crystal & space group & system & method & remark & result \\
\hline
Ru(Me-amd)2(CO)2 adsorbed on Al-terminated RuAl(100) precovered with 4.3 C2H5 per nm² & - & 1.61 nm² cell, Me-amd: N,N'-dimethylacetamidinate & rev-vdW-DF2 & - & shortest adsorbate-to-substrate O–Al bond distance 2.10 angstrom; r$_{max}$(Ru–N), adsorbate-internal bonds 2.13 angstrom; r$_{max}$(C–N), adsorbate-internal bonds 1.45 angstrom; C–C bond length in the adsorbate 1.50 angstrom; r$_{max}$(Ru–C), adsorbate-internal bonds 1.88 angstrom; r$_{max}$(C–O), adsorbate-internal bonds 1.19 angstrom \\
the reaction Rh(CH2CHCHCH2)(Cp)* → Rh(cyclo[CCHCHCHCH])(CH2CHCHCH2)* + H* on Rh(211) precovered with 1.7 (Cp) per nm² & - & 1.78 nm² cell & RPBE//rev-vdW-DF2 & the layer rearranges into a higher form than its reference, and a lower one may exist; the search may have missed a lower arrangement of the layer; the reactant is unbound in this method, so this means little & activation energy from the adsorbed reactant 0.57 eV \\
Ir in place of one Si atom 1.5 Å below the Si-terminated IrSi(011) surface & - & axes b < a < c & RPBE on rescaled rev-vdW-DF2 geometries & the same calculation in rev-vdW-DF2 missed its lab check on pure metals; a whole plane shifted sideways, so it may depend on the slab's size & energy to replace one silicon atom with iridium using the elemental solids as reservoirs 2.58 eV \\
bare monoclinic ZrO2(-111) & - & reaction Sn(NMe2)4 → Sn(NMe2)3* + NMe2* (dissociative adsorption), 1.33 nm² cell & r2SCAN+rVV10 & charges from the smooth valence density & net Bader charge on the gas-derived atoms at the transition state 0.04 e; q$_{Bader}$ of the atoms that came from the gas, with the products adsorbed 0.05 e \\
amorphous InGaZnO_x (In/Ga/Zn molar ratio 1/2/1) & - & H atom (of a hydroxyl; nearest O at 0.970 and 2.20 Å; its O has Ga at 1.93 Å (which has 5 O), Ga at 1.93 Å (4 O)) at interstitial H (charge +1; as a hydroxyl; nearest metals Ga at 2.5 Å, Ga at 2.5 Å, Zn at 2.9 Å, In at 3.0 Å and In at 4.0 Å) & HSE06 on r2SCAN geometries & such values missed their lab check, which had only other elements; a learned potential made the glass; includes a lasting rearrangement of the glass & ²H quadrupole coupling constant C_Q 0.283 MHz; EFG asymmetry parameter η 0.09 \\
vitreous Zn$_{2}$SiO$_{4}$ & - & reaction Zn-O + HF → Zn-F + H-O of one molecule with one Zn-O bond, at one representative 1.95 Å Zn–O bond, attacked Zn coordinated by 4 O, leaving O by 1 Si and 2 Zn at 109° and 135° to that bond & rev-vdW-DF2 on r2SCAN+rVV10 geometries & not checked against measurements; a learned potential made the glass; the search is unsure in glasses with a metal & reactant complex energy with respect to the isolated molecule and the empty glass -0.14 eV \\
NiSi$_{2}$ & Fm-3m, No. 225 & point defect $\mathrm{Zn_{Ni}}$ & r²SCAN & - & QTAIM atomic charge q(Zn) -0.17 e; atomic magnetic moment of zinc 0 μB; minimum Zn-Si distance 2.44 angstrom \\
a free-standing (110) film of 6 cation layers cut from rutile (P42/mnm) TiO2 & - & 2×1 cell, bare, doped with 2 In for Ti and 1 O vacancy per 38 Å² cell, dopants in the outermost cation layer & r2SCAN+rVV10 & not checked against measurements & mean effective coordination number (ECoN) of In 5.0; mean In bond distance 2.132 angstrom; average Bader charge of In 1.94 e; minimum In–In separation 3.17 angstrom; shortest In–vacancy distance d(In–V_O) 1.44 angstrom; mean change of the bond vectors well away from the dopants 0.01 angstrom \\
ZB GaAs & - & $\mathrm{V_{Ga}}$-$\mathrm{Be_{Ga}}$ complex, defect charge -1, Cs point symmetry & PBEsol at r2SCAN's lattice & the ground state's spin is unsure & average distance between the defect Be and its 4 neighbouring As atoms in a supercell of 64 lattice sites sampled at a single k-point 2.303 angstrom \\
bare Cu(111) slab & - & P atom (bonded to 3 N, and to Cu of the surface) of intact adsorbed P(NMe2)3, adsorbate coverage of 1.14 per nm² & r2SCAN ΔSCF on r2SCAN+rVV10 geometries & not checked against measurements & core-level P 2p3/2 binding-energy shift (relative to P bonded to 3 N in gaseous P(NMe2)3, after adding the adsorbate-free surface's work function) 0.52 eV; initial-state part of the P 2p3/2 shift (relative to P bonded to 3 N in gaseous P(NMe2)3, after adding the adsorbate-free surface's work function) 2.82 eV; final-state (screening) part of the P 2p3/2 shift (relative to P bonded to 3 N in gaseous P(NMe2)3, after adding the adsorbate-free surface's work function) -2.30 eV \\
water attack facilitated by NH$_{3}$(aq) on the SiN_x model cluster Si(NHSiH$_{3}$)F$_{2}$-NHSiH$_{3}$ with rupture of the Si–N bond & - & extra explicit waters: 3, etchant: 1 M, mechanism: associative & LC-ωPBE-D3(BJ)/SMD//B3LYP-D4 & this method missed its lab check; ωB97M-V's Si-N barriers are far below those from measured etch rates & free energy of activation ΔG$_{act}$ (25 °C, max. rise from reactants or any prior minimum) 41.8 kJ mol⁻¹; per-bond log10 TST rate (rate in s⁻¹) for 1 M etchant at T = 25 °C 5.5 \\
beta-Ga$_{2}$O$_{3}$ & - & point defect $\mathrm{Ni_{i}}$, orientation-averaged, defect charge +2, spin moment 2 μ$_{B}$, concentration 1·10²⁰ cm⁻³, neglecting scattering by free electrons and holes & HSE06 (partly with r2SCAN force constants) + T-matrix and Boltzmann transport & the same calculation in r2SCAN missed its lab check on dopants that give free carriers; the defect's scattering is probably a little low; leaves out scattering by the defect's spin or reorientation; probably a little high, from the phonon mesh & loss of lattice thermal conductivity (LTC) at 300 K 24 %; 300 K thermal resistivity rise due to defects 19 m K/kW \\